Q: What does G0W0@ωB97X-D3(BJ)//ωB97X-D3(BJ) give for gaseous SnCl4(PMe3) (name: tetrachloro(trimethylphosphine)tin) (remark: not checked against measurements)?
A: The binding energy of occupied level 14 (counted from the highest, with levels of like energy grouped) is 23.7 eV, the binding energy of occupied level 15 (counted from the highest, with levels of like energy grouped) is 24.2 eV, the binding energy of occupied level 16 (counted from the highest, with levels of like energy grouped) is 25.0 eV and the binding energy of occupied level 17 (counted from the highest, with levels of like energy grouped) is 25.6 eV.

Q: What does G0W0@ωB97X-D3(BJ)//ωB97X-D3(BJ) give for gaseous SbCl2(NHtBu) (name: (tert-butylamido)dichloroantimony) (remark: not checked against measurements)?
A: The binding energy of occupied level 14 (counted from the highest, with levels of like energy grouped) is 14.6 eV, the binding energy of occupied level 15 (counted from the highest, with levels of like energy grouped) is 15.7 eV, the binding energy of occupied level 16 (counted from the highest, with levels of like energy grouped) is 16.5 eV, the binding energy of occupied level 17 (counted from the highest, with levels of like energy grouped) is 18.0 eV, the binding energy of occupied level 18 (counted from the highest, with levels of like energy grouped) is 19.0 eV and the binding energy of occupied level 19 (counted from the highest, with levels of like energy grouped) is 22.8 eV.

Task: estimate the G0W0@ωB97X-D3(BJ)//ωB97X-D3(BJ) result for gaseous Te(SiMe3)2 (name: bis(trimethylsilyl)tellurium) (remark: not checked against measurements).
Answer: binding energy of occupied level 14 (counted from the highest, with levels of like energy grouped) 23.0 eV

Task: estimate the G0W0@ωB97X-D3(BJ)//ωB97X-D3(BJ) result for gaseous AlBr3(NHMe2) (name: tribromo(dimethylamine)aluminium) (remark: not checked against measurements).
Answer: binding energy of occupied level 14 (counted from the highest, with levels of like energy grouped) 22.8 eV, binding energy of occupied level 15 (counted from the highest, with levels of like energy grouped) 23.5 eV, binding energy of occupied level 16 (counted from the highest, with levels of like energy grouped) 23.6 eV, binding energy of occupied level 17 (counted from the highest, with levels of like energy grouped) 24.1 eV and binding energy of occupied level 18 (counted from the highest, with levels of like energy grouped) 30.5 eV

Task: estimate the G0W0@ωB97X-D3(BJ)//ωB97X-D3(BJ) result for gaseous GaCl2(dmae) (name: dichloro(2-dimethylaminoethoxo)gallium) (remark: not checked against measurements).
Answer: binding energy of occupied level 14 (counted from the highest, with levels of like energy grouped) 17.7 eV, binding energy of occupied level 15 (counted from the highest, with levels of like energy grouped) 18.0 eV, binding energy of occupied level 16 (counted from the highest, with levels of like energy grouped) 20.2 eV, binding energy of occupied level 17 (counted from the highest, with levels of like energy grouped) 22.0 eV, binding energy of occupied level 18 (counted from the highest, with levels of like energy grouped) 24.1 eV and binding energy of occupied level 19 (counted from the highest, with levels of like energy grouped) 24.2 eV

Task: estimate the G0W0@ωB97X-D3(BJ)//ωB97X-D3(BJ) result for gaseous ZnMe(SiCl3) (name: methyl(trichlorosilyl)zinc) (remark: not checked against measurements).
Answer: binding energy of occupied level 14 (counted from the highest, with levels of like energy grouped) 26.1 eV

Task: estimate the G0W0@ωB97X-D3(BJ)//ωB97X-D3(BJ) result for gaseous AlH2(NEtMe) (name: (ethylmethylamido)dihydridoaluminium) (remark: not checked against measurements).
Answer: binding energy of occupied level 14 (counted from the highest, with levels of like energy grouped) 23.9 eV and binding energy of occupied level 15 (counted from the highest, with levels of like energy grouped) 27.4 eV